{"formula": "trigonal GaAl2Sb3", "sg": "P3m1, trigonal", "xc": "LDA", "remark": "doubtful: it includes the strain energy of another functional's geometry", "ΔEf [eV per atom]": -0.14}